First-principles data

r²SCAN + spin-orbit coupling gives p-type transport in ZrRhP (No. 62) (remark: The undoped crystal's own electrons and holes change the coefficient by 10 μV/K or more up to 10²¹ per cm³ at 300 K, up to 10²¹ at 600 K and up to 10²¹ at 900 K, and the second set's often at heavier doping and lower temperature too. Those values, of which some even have their sign reversed, hang on the overlap, and on giving electrons and holes the same relaxation time. r2SCAN can close a real gap. HSE06 gives these bands no gap) a thermoelectric power at 900 K and a carrier density of 1e+18 cm⁻³ of -11 uV/K, a thermoelectric power at 900 K and a carrier density of 1e+19 cm⁻³ of -10 uV/K, a thermoelectric power at 900 K and a carrier density of 1e+20 cm⁻³ of -2 uV/K and a thermoelectric power at 900 K and a carrier density of 1e+21 cm⁻³ of 56 uV/K.
HSE06 + spin-orbit coupling predicts that p-type transport in Mg7Si8O22(O2) (No. 12) (remark: The holes are so heavy that they may hop rather than move in bands, which the calculation assumes) has a thermoelectric power at 900 K and a carrier density of 1e+18 cm⁻³ of 724 uV/K, a thermoelectric power at 900 K and a carrier density of 1e+19 cm⁻³ of 527 uV/K and a thermoelectric power at 900 K and a carrier density of 1e+20 cm⁻³ of 326 uV/K.
r²SCAN + spin-orbit coupling predicts that holes in Y2GeTaN5 (Cmc21) (remark: The undoped crystal's own electrons and holes change the coefficient by 10 μV/K or more up to 10¹⁸ per cm³ at 600 K and up to 10¹⁹ at 900 K, and the second set's often at heavier doping and lower temperature too. Those values, of which some even have their sign reversed, hang on the gap, and on giving electrons and holes the same relaxation time. r2SCAN usually makes a gap too narrow. HSE06 gives these bands a gap of 1.14 eV) has a thermoelectric power at 900 K and a carrier density of 1e+18 cm⁻³ of -90 uV/K, a thermoelectric power at 900 K and a carrier density of 1e+19 cm⁻³ of 382 uV/K, a thermoelectric power at 900 K and a carrier density of 1e+20 cm⁻³ of 278 uV/K and a thermoelectric power at 900 K and a carrier density of 1e+21 cm⁻³ of 121 uV/K.
HSE06 + spin-orbit coupling gives n-type carriers in AgZnF3 (No. 167) a thermoelectric power at 900 K and a carrier density of 1e+18 cm⁻³ of -531 uV/K, a thermoelectric power at 900 K and a carrier density of 1e+19 cm⁻³ of -335 uV/K and a thermoelectric power at 900 K and a carrier density of 1e+20 cm⁻³ of -153 uV/K.
r²SCAN + spin-orbit coupling gives p-type transport in In3AsS3 (No. 8) (remark: The undoped crystal's own electrons and holes change the coefficient by 10 μV/K or more up to 10¹⁹ per cm³ at 900 K, and the second set's often at heavier doping and lower temperature too. Those values hang on the gap, and on giving electrons and holes the same relaxation time. r2SCAN usually makes a gap too narrow. HSE06 gives these bands a gap of 1.25 eV) a thermoelectric power at 900 K and a carrier density of 1e+18 cm⁻³ of 160 uV/K, a thermoelectric power at 900 K and a carrier density of 1e+19 cm⁻³ of 472 uV/K, a thermoelectric power at 900 K and a carrier density of 1e+20 cm⁻³ of 285 uV/K and a thermoelectric power at 900 K and a carrier density of 1e+21 cm⁻³ of 86 uV/K.
HSE06 + spin-orbit coupling predicts that holes in BaAgAs (P63/mmc) has a thermoelectric power at 900 K and a carrier density of 1e+18 cm⁻³ of 337 uV/K, a thermoelectric power at 900 K and a carrier density of 1e+19 cm⁻³ of 303 uV/K and a thermoelectric power at 900 K and a carrier density of 1e+20 cm⁻³ of 149 uV/K.
r²SCAN + spin-orbit coupling gives p-type transport in InSnTe (No. 166) (remark: The undoped crystal's own electrons and holes change the coefficient by 10 μV/K or more up to 10¹⁸ per cm³ at 300 K, up to 10¹⁹ at 600 K and up to 10¹⁹ at 900 K, and the second set's often at heavier doping and lower temperature too. Those values, of which some even have their sign reversed, hang on the gap, and on giving electrons and holes the same relaxation time. r2SCAN usually makes a gap too narrow. HSE06 gives these bands a gap of 0.20 eV) a thermoelectric power at 900 K and a carrier density of 1e+18 cm⁻³ of -60 uV/K, a thermoelectric power at 900 K and a carrier density of 1e+19 cm⁻³ of 51 uV/K and a thermoelectric power at 900 K and a carrier density of 1e+20 cm⁻³ of 144 uV/K.
r²SCAN + spin-orbit coupling predicts that p-type transport in SrPt4As6 (No. 15) (remark: The undoped crystal's own electrons and holes change the coefficient by 10 μV/K or more up to 10¹⁹ per cm³ at 600 K and up to 10²⁰ at 900 K, and the second set's often at heavier doping and lower temperature too. Those values, of which some even have their sign reversed, hang on the gap, and on giving electrons and holes the same relaxation time. r2SCAN usually makes a gap too narrow. HSE06 gives these bands a gap of 0.49 eV) has a thermoelectric power at 900 K and a carrier density of 1e+18 cm⁻³ of -53 uV/K, a thermoelectric power at 900 K and a carrier density of 1e+19 cm⁻³ of 36 uV/K, a thermoelectric power at 900 K and a carrier density of 1e+20 cm⁻³ of 256 uV/K and a thermoelectric power at 900 K and a carrier density of 1e+21 cm⁻³ of 108 uV/K.
r²SCAN + spin-orbit coupling gives p-type transport in Zn2TiF8 (No. 12) a thermoelectric power at 900 K and a carrier density of 1e+18 cm⁻³ of 856 uV/K, a thermoelectric power at 900 K and a carrier density of 1e+19 cm⁻³ of 658 uV/K, a thermoelectric power at 900 K and a carrier density of 1e+20 cm⁻³ of 459 uV/K and a thermoelectric power at 900 K and a carrier density of 1e+21 cm⁻³ of 260 uV/K.
r²SCAN + spin-orbit coupling predicts that n-type carriers in Y2MgPdO6 (No. 14) has a thermoelectric power at 900 K and a carrier density of 1e+18 cm⁻³ of -816 uV/K, a thermoelectric power at 900 K and a carrier density of 1e+19 cm⁻³ of -618 uV/K, a thermoelectric power at 900 K and a carrier density of 1e+20 cm⁻³ of -419 uV/K and a thermoelectric power at 900 K and a carrier density of 1e+21 cm⁻³ of -222 uV/K.
r²SCAN + spin-orbit coupling gives electrons in Ca3ZnGe5O14 (P321) a thermoelectric power at 900 K and a carrier density of 1e+18 cm⁻³ of -518 uV/K, a thermoelectric power at 900 K and a carrier density of 1e+19 cm⁻³ of -322 uV/K and a thermoelectric power at 900 K and a carrier density of 1e+20 cm⁻³ of -144 uV/K.
HSE06 + spin-orbit coupling predicts that p-type transport in Ba2SrTeO6 (No. 148) has a thermoelectric power at 900 K and a carrier density of 1e+18 cm⁻³ of 881 uV/K, a thermoelectric power at 900 K and a carrier density of 1e+19 cm⁻³ of 683 uV/K, a thermoelectric power at 900 K and a carrier density of 1e+20 cm⁻³ of 484 uV/K and a thermoelectric power at 900 K and a carrier density of 1e+21 cm⁻³ of 287 uV/K.
HSE06 + spin-orbit coupling gives p-type transport in Sr3Ca3As4P2 (No. 189) a thermoelectric power at 900 K and a carrier density of 1e+18 cm⁻³ of -21 uV/K, a thermoelectric power at 900 K and a carrier density of 1e+19 cm⁻³ of 366 uV/K, a thermoelectric power at 900 K and a carrier density of 1e+20 cm⁻³ of 213 uV/K and a thermoelectric power at 900 K and a carrier density of 1e+21 cm⁻³ of 77 uV/K.
r²SCAN + spin-orbit coupling gives holes in Cu2MgSiTe4 (I-42m) (remark: The undoped crystal's own electrons and holes change the coefficient by 10 μV/K or more up to 10¹⁸ per cm³ at 900 K, and the second set's often at heavier doping and lower temperature too. Those values hang on the gap, and on giving electrons and holes the same relaxation time. r2SCAN usually makes a gap too narrow. HSE06 gives these bands a gap of 1.37 eV) a thermoelectric power at 900 K and a carrier density of 1e+18 cm⁻³ of 485 uV/K, a thermoelectric power at 900 K and a carrier density of 1e+19 cm⁻³ of 433 uV/K, a thermoelectric power at 900 K and a carrier density of 1e+20 cm⁻³ of 248 uV/K and a thermoelectric power at 900 K and a carrier density of 1e+21 cm⁻³ of 113 uV/K.
HSE06 + spin-orbit coupling gives p-type transport in silver oxalate (AgCO2) (No. 14) a thermoelectric power at 900 K and a carrier density of 1e+18 cm⁻³ of 853 uV/K, a thermoelectric power at 900 K and a carrier density of 1e+19 cm⁻³ of 654 uV/K, a thermoelectric power at 900 K and a carrier density of 1e+20 cm⁻³ of 456 uV/K and a thermoelectric power at 900 K and a carrier density of 1e+21 cm⁻³ of 256 uV/K.
HSE gives p-type transport in hexagonal holmium hydroxide a thermoelectric power at 900 K and a carrier density of 1e+18 cm⁻³ of 712 uV/K, a thermoelectric power at 900 K and a carrier density of 1e+19 cm⁻³ of 514 uV/K, a thermoelectric power at 900 K and a carrier density of 1e+20 cm⁻³ of 321 uV/K and a thermoelectric power at 900 K and a carrier density of 1e+21 cm⁻³ of 159 uV/K.
r²SCAN + spin-orbit coupling predicts that n-type carriers in C10H14CdN4O4 (No. 2) has a thermoelectric power at 900 K and a carrier density of 1e+18 cm⁻³ of -772 uV/K, a thermoelectric power at 900 K and a carrier density of 1e+19 cm⁻³ of -574 uV/K, a thermoelectric power at 900 K and a carrier density of 1e+20 cm⁻³ of -375 uV/K and a thermoelectric power at 900 K and a carrier density of 1e+21 cm⁻³ of -177 uV/K.
HSE06 + spin-orbit coupling gives n-type carriers in Bi3InO7 (No. 20) a thermoelectric power at 900 K and a carrier density of 1e+18 cm⁻³ of -41 uV/K, a thermoelectric power at 900 K and a carrier density of 1e+19 cm⁻³ of -54 uV/K, a thermoelectric power at 900 K and a carrier density of 1e+20 cm⁻³ of -155 uV/K and a thermoelectric power at 900 K and a carrier density of 1e+21 cm⁻³ of -162 uV/K.
r²SCAN + spin-orbit coupling predicts that n-type carriers in potassium tetrachloropalladate(II) (K2PdCl4) (No. 123) has a thermoelectric power at 900 K and a carrier density of 1e+18 cm⁻³ of -701 uV/K, a thermoelectric power at 900 K and a carrier density of 1e+19 cm⁻³ of -504 uV/K, a thermoelectric power at 900 K and a carrier density of 1e+20 cm⁻³ of -307 uV/K and a thermoelectric power at 900 K and a carrier density of 1e+21 cm⁻³ of -120 uV/K.
r²SCAN + spin-orbit coupling gives p-type transport in GeP7 (No. 14) (remark: The undoped crystal's own electrons and holes change the coefficient by 10 μV/K or more up to 10¹⁹ per cm³ at 900 K, and the second set's often at heavier doping and lower temperature too. Those values hang on the gap, and on giving electrons and holes the same relaxation time. r2SCAN usually makes a gap too narrow. HSE06 gives these bands a gap of 1.12 eV) a thermoelectric power at 900 K and a carrier density of 1e+18 cm⁻³ of 249 uV/K, a thermoelectric power at 900 K and a carrier density of 1e+19 cm⁻³ of 387 uV/K, a thermoelectric power at 900 K and a carrier density of 1e+20 cm⁻³ of 213 uV/K and a thermoelectric power at 900 K and a carrier density of 1e+21 cm⁻³ of 66 uV/K.
r²SCAN + spin-orbit coupling predicts that electrons in MgGaAlS4 (I-4) has a thermoelectric power at 900 K and a carrier density of 1e+18 cm⁻³ of -599 uV/K, a thermoelectric power at 900 K and a carrier density of 1e+19 cm⁻³ of -406 uV/K, a thermoelectric power at 900 K and a carrier density of 1e+20 cm⁻³ of -244 uV/K and a thermoelectric power at 900 K and a carrier density of 1e+21 cm⁻³ of -139 uV/K.
HSE06 + spin-orbit coupling gives p-type transport in Zr2TiSe6 (No. 12) a thermoelectric power at 900 K and a carrier density of 1e+18 cm⁻³ of 107 uV/K, a thermoelectric power at 900 K and a carrier density of 1e+19 cm⁻³ of 237 uV/K, a thermoelectric power at 900 K and a carrier density of 1e+20 cm⁻³ of 218 uV/K and a thermoelectric power at 900 K and a carrier density of 1e+21 cm⁻³ of 81 uV/K.
r²SCAN + spin-orbit coupling gives n-type carriers in CsAg3S2 (No. 12) (remark: The undoped crystal's own electrons and holes change the coefficient by 10 μV/K or more up to 10¹⁸ per cm³ at 900 K, and the second set's often at heavier doping and lower temperature too. Those values hang on the gap, and on giving electrons and holes the same relaxation time. r2SCAN usually makes a gap too narrow. HSE06 gives these bands a gap of 1.31 eV) a thermoelectric power at 900 K and a carrier density of 1e+18 cm⁻³ of -330 uV/K, a thermoelectric power at 900 K and a carrier density of 1e+19 cm⁻³ of -287 uV/K and a thermoelectric power at 900 K and a carrier density of 1e+20 cm⁻³ of -125 uV/K.
r²SCAN + spin-orbit coupling predicts that p-type transport in cubic zirconium vanadate (No. 205) (remark: The holes are so heavy that they may hop rather than move in bands, which the calculation assumes) has a thermoelectric power at 900 K and a carrier density of 1e+18 cm⁻³ of 837 uV/K, a thermoelectric power at 900 K and a carrier density of 1e+19 cm⁻³ of 638 uV/K, a thermoelectric power at 900 K and a carrier density of 1e+20 cm⁻³ of 440 uV/K and a thermoelectric power at 900 K and a carrier density of 1e+21 cm⁻³ of 240 uV/K.